DFT results

Q: What does LDA give for Ca2PtN2 (I4/mmm)?
A: The formation enthalpy is -0.94 eV per atom.

Q: What does PBE0 give for K2PbI4 (C2/m)?
A: The maximum zone-centre vibrational frequency of the computational cell is 109.6 cm^-1.

Task: estimate the HSE result for BaSrCoNiO6 (F-43m).
Answer: maximum local spin moment 3.222 μ_B

Q: What does r²SCAN give for HfTiCN (Pmn21)?
A: The electron-phonon coupling constant λ is 0.512 and the electron mean free path at 300 K is 5.266 nm.

Q: What does r²SCAN give for InGa3N3As (Cm) (+1% biaxial strain in the (010) plane)?
A: The cell volume per atom is 14.9 A^3/atom.

Task: estimate the GGA-PBEsol result for RbAsS2 (Cc) (under biaxial strain of +1% in the (010) plane).
Answer: energy difference ΔE with respect to the unstrained lattice 0.689 meV/atom and mean in-plane stress σ_∥ (positive = tensile) 0.343 GPa

Task: estimate the PET-OMAD-S (machine-learned potential) result for SrSn2SbAs (C2/m).
Answer: cell volume per atom 29.3 A^3/atom

Q: What does r2SCAN+D4 give for KLi4NBr2 (R-3m)?
A: The hole eff. mass (directional harmonic avg.) is 1.122 m_0.

Q: What does MACE-MPA-0 (machine-learned potential) give for Cs2SiCl6 (Fm-3m)?
A: The formation enthalpy is -1.69 eV per atom.

Q: What does PBE0 give for Si2GeSn (Fmm2) (+1.5% [001] uniaxial strain)?
A: The cell volume per atom is 25.5 A^3/atom.

Q: What does PET-OMat-S (machine-learned potential) give for AlGe3C3N (Pm)?
A: The cell volume per atom is 11.9 A^3/atom.

Q: What does r²SCAN give for Sc3Se2O2 (C2/m)?
A: The crystallographic density D_x is 4.634 g cm⁻³, the mean nearest-neighbour distance is 2.308 Å, the lattice constant a is 10.75 Å, the lattice parameter b is 3.348 Å, the unit cell dimension c is 6.537 Å and the interaxial angle β in the conventional cell is 98.50 °.